Computed values

We ran r2SCAN+rVV10//rev-vdW-DF2 on the reaction Al(acac)* → Al* + acac* on Al-terminated RuAl(100) (acac: acetylacetonate) (remark: the same calculation in rev-vdW-DF2 missed its lab check) and found that its forward barrier E_a,fwd, referenced to the adsorbed reactant is 1.33 eV. We ran r2SCAN+rVV10 on the reaction O(surface) + F2(g) → 2 F(surface) + 1/2 O2(g) on initially bare amorphous HfO2, after replacing 0.8 O per nm² by 2 F each (1.20 nm² cell) (remark: not checked against measurements; one patch of a glass that a learned potential made) and found that its mean energy change of the reaction on going from zero to this coverage is -6.23 eV.